Computed values

formula, system, functional, remark, lower limit of log10 of the uptake rate on Cu(111) over that on SiO2 (250 °C), upper limit of log10 of the uptake rate on Cu(111) over that on SiO2 (250 °C)
"bare copper(111) versus amorphous SiO2, OH coverage 4.1 nm⁻²", "initial uptake of MoCl5 after the inhibitor butanethiol (100 Pa; a layer with a one-molecule gap in each cell wherever it stays), gas-phase precursor at a pressure of 10 Pa", transition-state theory on rev-vdW-DF2//r2SCAN+rVV10 (no better than guessing on published processes), "this method missed its lab check on sticking probabilities; first steps on ideal surfaces, not a film's selectivity; one patch of a glass that a learned potential made; the limits are for a further step that takes 1 s or no time; the slab has a lower form; this approach missed its lab check on selectivity", -3.2, 1.9